Simulation summary

- Ga3Ca3Si2 (#63), (010) slab: DFT (r2SCAN) surface energy 0.7 J/m²
- VNiF6 (#148): r²SCAN+rVV10 energy of formation -2.9 eV per atom
- Fe9Ca4O17 (#1): r²SCAN+U density 4.36 g/cm³, energy above competing phases 13 meV/atom
- PtLa2CaO6 (#14), (110) slab: r²SCAN+rVV10 (remark: may be polar) surface energy 1.7 J/m²